At the HSE06-D3(BJ)//r2SCAN+rVV10 level, the reaction Hf(OCH3)* + 3 F* → Hf vacancy + HfF3(OCH3)(g) at a top Hf atom (originally bonded to 6 F) on (1̄11) surface of HfF₄ (1.78 nm² surface cell) (remark: not checked against measurements) shows an etch product desorption energy of 3.12 eV. At the r2SCAN+rVV10 level, polar orthorhombic (Pca21) ZrO2 with Al on 6.25% of the cation sites and compensating vacancies on 1.56% of the O sites, with the dopants filling adjacent cation planes in turn, normal to the polar phase's b axis (stress-free, Zr30Al2O63 cell, lowest unconstrained path found for polarization reversal in 32 formula units) (remark: not checked against measurements) shows a ΔEsw (switching barrier) of 6.4 meV per formula unit. At the DD-PBE0 on HSE06 geometries level, a Bi_Si center in β-trisilicon tetranitride (No. 176) (charge -2, spin 1/2, about Cs symmetry, nucleus: Si with 4 N at 1.67 to 1.77 Å, 2.92 Å from the atom with the most spin, mean of 2 alike) shows a ∫(ρ↑ − ρ↓) dV over the atom's Voronoi cell of 0.022 electrons. At the DFT (r2SCAN) level, the F_O–Hᵢ center in alpha-quartz silicon(IV) oxide (No. 154) (N↑ − N↓ equivalent to 1 μB at q = +1 and 0 μB at q = 0) (remark: one charge is never the lowest (negative U); such values missed their lab check) shows a Franck–Condon shift dFC in charge state 0, from the geometry of charge state +1 of 3.79 eV.